Calculated properties

- hydroxylated monoclinic HfO2(-111), with 2.3 terminal OH and 2.3 bridging OH per nm², C atom (in C8H11O2Si; bonded to H and 2 C; one of 5 alike) of the adsorbed product of the step O-H* + SiPh(OMe)3 → O-SiPh(OMe)2* + MeOH, coverage 0.76 per nm²: PBEsol ΔSCF on r²SCAN+rVV10 geometries (remark: not checked against measurements; the product may have lower forms) core-level C 1s binding-energy shift (relative to C bonded to H and 2 C in gaseous SiPh(OMe)3, a mean over 2 such atoms) -0.57 eV